First-principles data

PBEsol predicts that a (0001) slab of elemental ruthenium (about 8 Å thick, with iridium in place of the outermost ruthenium) has a nearest-neighbor distance averaged over all atoms of 2.613 Å, a distance between the outermost atomic planes of 6.332 Å and a substituent–host nearest-neighbor distance in the film of 2.636 Å. r2SCAN gives the (010) SnSi2N4 surface in P2_1/m (6.1 Å thick layer) a nearest-neighbor distance averaged over all atoms of 1.716 Å, a film thickness t from the outermost nuclear positions of 5.096 Å and a smallest interatomic separation of 1.606 Å. PBE gives the (11-20) NiRu surface in R-3m (7.9 Å thick layer) a nearest-neighbor distance averaged over all atoms of 2.492 Å, a film thickness t from the outermost nuclear positions of 6.258 Å and a smallest interatomic separation of 2.471 Å. r2SCAN predicts that the (0001) surface of Nb3S4 in P63/m (5.0 Å film) has a nearest-neighbor distance averaged over all atoms of 2.408 Å, a film thickness t from the outermost nuclear positions of 4.151 Å and a smallest interatomic separation of 2.310 Å. PBEsol gives the (010) TaNbAs2 surface in Imm2 (5.2 Å thick layer) a nearest-neighbor distance averaged over all atoms of 2.552 Å, a film thickness t from the outermost nuclear positions of 3.742 Å and a smallest interatomic separation of 2.471 Å. LDA gives the (11-20) CdZnSeTe surface in R3m (8.4 Å thick layer) a nearest-neighbor distance averaged over all atoms of 2.494 Å, a film thickness t from the outermost nuclear positions of 7.381 Å and a smallest interatomic separation of 2.392 Å. PBEsol predicts that the (0001) trinickel disulphide surface in R32 (7.0 Å thick layer) has a nearest-neighbor distance averaged over all atoms of 2.189 Å, a film thickness t from the outermost nuclear positions of 5.926 Å and a smallest interatomic separation of 2.154 Å. PBEsol predicts that the (100) In2NP surface in Pmn2_1 (7.6 Å thick layer) has a nearest-neighbor distance averaged over all atoms of 2.214 Å, a film thickness t from the outermost nuclear positions of 6.725 Å and a smallest interatomic separation of 2.076 Å. PBEsol gives the (001) rock-salt indium monoarsenide surface (11.3 Å thick layer) a nearest-neighbor distance averaged over all atoms of 2.768 Å, a film thickness t from the outermost nuclear positions of 8.631 Å and a smallest interatomic separation of 2.763 Å. PBEsol gives the (110) YVRu2 surface in P4/mmm (8.7 Å thick layer) a nearest-neighbor distance averaged over all atoms of 2.543 Å, a film thickness t from the outermost nuclear positions of 7.500 Å and a smallest interatomic separation of 2.421 Å. PBE predicts that the (11-20) Nb2MoCN2 surface in P-6m2 (8.9 Å thick layer) has a nearest-neighbor distance averaged over all atoms of 2.126 Å, a film thickness t from the outermost nuclear positions of 7.327 Å and a smallest interatomic separation of 1.999 Å. PBE predicts that the (001) Ta2NbSi6 surface in C222 (19.8 Å thick layer) has a nearest-neighbor distance averaged over all atoms of 2.590 Å, a film thickness t from the outermost nuclear positions of 17.79 Å and a smallest interatomic separation of 2.544 Å. LDA predicts that the (10-10) Fe2Ni surface in P-3m1 (13.5 Å thick layer) has a nearest-neighbor distance averaged over all atoms of 2.325 Å, a film thickness t from the outermost nuclear positions of 12.10 Å and a smallest interatomic separation of 2.250 Å. PBE predicts that the (11-20) In2GaAl2As5 surface in R3m (6.3 Å thick layer) has a nearest-neighbor distance averaged over all atoms of 2.527 Å, a film thickness t from the outermost nuclear positions of 4.957 Å and a smallest interatomic separation of 2.449 Å. PBEsol predicts that the (001) Hf2ZrMoPb2 surface in Immm (7.6 Å thick layer) has a nearest-neighbor distance averaged over all atoms of 2.893 Å, a film thickness t from the outermost nuclear positions of 5.073 Å and a smallest interatomic separation of 2.797 Å. PBEsol gives the (100) V2Al5 surface in P4/mbm (13.4 Å thick layer) a nearest-neighbor distance averaged over all atoms of 2.631 Å, a film thickness t from the outermost nuclear positions of 12.55 Å and a smallest interatomic separation of 2.578 Å.